DFT results

crystal; symmetry; method; DD-r²SCANH E_g(min. direct) − E_g(fundamental) [eV]
LuTlTe2; R-3m; DD-r²SCANH with spin-orbit coupling; 0.98
ordered Cs0.5Rb0.5SH; I4/m; DD-r²SCANH with spin-orbit coupling; 0.00
Cu2Sr4O7; Cmmm; DD-r²SCANH with spin-orbit coupling; 0.16